Calculated properties

| formula | symmetry | functional | lowest optical phonon at the zone centre (negative if imaginary) [cm⁻¹] |
|---|---|---|---|
| Li$_2$TaNbO$_6$ | No. 83 | SevenNet-l3i5 (machine-learned potential) | -207.7 |